Simulation summary

Crystal	Symmetry	System	Functional	Result
Hf$_{2}$TiNbN$_{4}$	Pmmm	ε$_{biax}$ = +2% in the (100) plane	PW91	calculated band-gap energy 0.00 eV
WS$_{2}$ (tungsten disulphide)	-	nanosheet, uniaxial ε = +1.5% along the shortest lattice translation	PBE0@PBE	calculated minimum vertical band gap 2.877 eV
Cu2OSe	P3m1	-	DFT (PBE)	ΔE$_{f}$ -0.12 eV atom⁻¹
TiNbNi4Al2	P4/mmm	-	PET-OMat-S (machine-learned potential)	average volume per atom 13.1 Å3/atom